Calculated properties

With DFT (r2SCAN), we obtain for orthorhombic Y₁₁Ni₄In₉ (space group Cmmm, orthorhombic) a magnetic moment of 0.0 μB per atom.

With r2SCAN+rVV10, we obtain for trigonal YCuNiS₄ (space group P3m1, trigonal) (remark: the magnetic order is undecided) a magnetic moment of 0.0 μB per atom.

Calculations on rhombohedral Al₄Si₃ (space group R3̄m, rhombohedral) with DFT (r2SCAN) yield a magnetic moment of 0.0 μB per atom.

With r2SCAN+U+rVV10, we obtain for monoclinic VSiF₇ (space group C2/c, monoclinic) (remark: the magnetic order is undecided) a magnetic moment of 0.2 μB per atom.

With hybrid DFT (HSE06), we obtain for monoclinic Cu₄PdO₅ (space group C2/c, monoclinic) a magnetic moment of 0.0 μB per atom.

With DFT (r2SCAN), we obtain for MoSi2-type FeAl₂ a magnetic moment of 0.0 μB per atom.

With DFT (r2SCAN), we obtain for rhombohedral Th₂Mn₃Al (space group R3̄m, rhombohedral) a magnetic moment of 0.5 μB per atom.

With r2SCAN+U, we obtain for monoclinic Mn₂Fe₂OsF₁₅ (space group C2/c, monoclinic) a magnetic moment of 0.0 μB per atom.